First-principles data

| compound | space group | method | formation energy [eV/atom] |
|---|---|---|---|
| BaSrSnO4 | Cmcm | MACE-MPA-0 (machine-learned potential) | -2.49 |
| Sc-Pt-Li compound Sc5Pt4Li | P4/mmm, tetragonal | MACE-MPA-0 (machine-learned potential) | -0.98 |